Compound, Symmetry, System, Functional, Remark, Maximum spin magnetic moment on a single atom [μB]
VZrHfTe₂Se₄, P1, -, HISS, -, 1.913
IrLaSbO₆(11-20) slab, P312, 7.9 Å thick layer, HSEsol, -, 0.613
NiY₂F₈, C2/m, -, HSEsol, -, 1.788
InNi₂U₂(100) slab, P4/mbm, 7.4 Å thick layer, PBEsol, doubtful, 2.216
two-layer pseudowollastonite (CaSiO₃), -, "substitutional Cr on the Si site (site 2 of 2), on 1 of 6 sublattice sites", HSE06, doubtful: two programs disagree under PBEsol, 1.590
Sr3FeN3, P63/m, "neutral Fe vacancy, 28-atom cell", r²SCAN, -, 1.635
NiSr₂O₃Cl, -, "(100) slab, t ≈ 8 Å, outermost Ni atoms replaced with V", LDA, -, 1.399
Rh₂SrO₆(11-20) slab, P-31m, 10.4 Å thick layer, r²SCAN, -, 0.703
Al₂GaSc₂N₅, R3m, "neutral Sc monovacancy (site 2 of 2), supercell of 40 atoms", optB88-vdW, -, 0.126
SrCrF6, R-3m, -, MS0, -, 1.992
SnZnMnSe₄, Imma, -, HISS, -, 4.587
TaFeSr₂O₆, -, "(010) slab, t ≈ 11 Å, outermost O atoms replaced with Se", HISS, doubtful: the result may owe much to the strain of another method's geometry, 4.226
CrBaS₂(100) slab, P4/nmm, 4.5 Å thick layer, HISS, -, 3.484
CoAuF₆, P-1, "two-dimensional structure, 3 layers thick", LDA, doubtful, 2.903
CrTi₄CN₄, C2/m, -, HSEsol, not the ground state, 2.506
InNiRbCl₆, P312, -, LDA, -, 1.407
NbFeO₄, C2/m, -, r²SCAN, not the ground state, 4.016
NiBa₃N₂O, P4/mmm, "substitutional S on the N site, on 1 of 8 sublattice sites", B3LYP, doubtful, 1.128
FeLa₂NaO₆, R-3, -, PBEsol+U, -, 2.821
PtNi3O6, R3, -, r²SCAN, -, 1.606
MnKCl₃(100) slab, P4/mbm, 10.3 Å thick layer, BEEF-vdW, not the ground state, 4.516
BiOsBaO₆, P312, -, HISS, -, 0.833
CdI2-type CoBr₂, -, "two-dimensional structure, 4 layers thick", r²SCAN, -, 2.606
RuBa₂O₂Se₂, C2/m, -, optPBE-vdW, -, 1.397